rev-vdW-DF2, an upper bound run on Sn4Ti3Ge2F24 (space group P21/c) finished: depth of the polar well = 0.0 meV per atom, barrier to reversing the polarisation = 0.0 meV per atom
r²SCAN run on ZnAuHfLi (space group F-43m) finished: volume = 16.0 Å³ per atom
DD-r²SCANH with spin-orbit coupling run on NaIO2F2 (space group Cmcm) finished: excess of the least direct gap over the band gap by DD-r2SCANH = 0.13 eV
r²SCAN run on Al3Ca2Si4 (space group Cmc21) finished: density = 2.70 g/cm³, energy above competing phases = 194 meV/atom, cohesive energy = 3.91 eV/atom, states at Fermi level = 0.33 per eV per atom
r²SCAN+rVV10 run on YbTe2 (space group P4/nmm) finished: formation energy = -1.24 eV per atom
r²SCAN run on alpha-mercury sulfide finished: formation energy = -0.24 eV per atom; vs expt.: formation enthalpy -13.9 kcal/mol (cinnabar (red))
r²SCAN+rVV10 run on ZnBaRaN2 (space group P4/nmm) finished: magnetic moment = 0.00 μB per atom
r²SCAN run on zincblende boron phosphide (space group F-43m) finished: computed Kane energy of the transition across the least direct gap = 12.04 eV
r²SCAN run on Zr2Be2P3 (space group R-3m) finished: volume = 15.6 Å³ per atom
at 0 K, r²SCAN run on Cd6Ti6O20Te (space group P1) finished: largest clamped Pockels coefficient r = 5.18 pm/V, clamped n³r over the permittivity along the field in the best direction = 2.86 pm/V, largest clamped n³r = 65.8 pm/V
at 0 K, r²SCAN run on CsTl3F4 (space group R3m) finished: largest clamped Pockels coefficient r = 0.89 pm/V, largest clamped n³r = 4.8 pm/V, clamped n³r over the permittivity along the field in the best direction = 0.65 pm/V
r²SCAN with the coupling to phonons run on ScCuBe2 (space group R-3m) finished: Sommerfeld coefficient γ in r2SCAN = 6.05 mJ/(mol K²)